compound; space group; functional; mean distance from the In site to its 4 nearest neighbours [Å]
monoclinic ordered In0.125Al0.875N; Pm; PBE; 2.108
monoclinic Al1 In5 Sb6; Cm; PBEsol; 2.817
monoclinic B1 In3 N6 Sc2; Cm; PBE; 2.188
ScGa2In3N6; Cm; PBEsol; 2.145
monoclinic As1 Ga2 In2 Sb3; Pm; PBEsol; 2.750
In8P3As5; P2; r2SCAN; 2.612
In4PAsSb2; Cm; PBEsol; 2.709
monoclinic Cu1 H2 In1 O2; C2; PBEsol; 2.575